* Cs₃PS₃ (R3m, rhombohedral), +0.75% uniaxial strain along [1-100]: r2SCAN+D3(BJ) calculated smallest direct gap 2.862 eV
* YZnNS (R-3m): HSE06+D3(BJ) calculated smallest direct gap 1.941 eV, hole mass (harmonic mean over directions) 0.466 m_e, shear modulus (Hill average) 19.78 GPa, Young's modulus (Hill average) 53.57 GPa, elastic constant C11 130.1 GPa, elastic constant C12 64.37 GPa
* MgLuNS (P4/mmm, tetragonal), on the lattice of MgScNS: DFT-HSE06 calculated smallest direct gap 1.810 eV
* Sn₂Ge₃S₂Te₃ (Cm, monoclinic): PET-MAD-S 1.6 (machine-learned potential) lowest optical phonon at the zone centre (negative if imaginary) 37.60 cm⁻¹